Calculated properties

With MS1, we obtain for a sheet of Zr2SeTe3 (space group Pm) (1 layer) (remark: doubtful: it includes the strain energy of another functional's geometry) a formation energy of -1.04 eV atom⁻¹.
Calculations on a 2D slab of MnSe4Ti (space group #12) (1 layer) with rev-vdW-DF2 yield a formation energy of -0.71 eV atom⁻¹.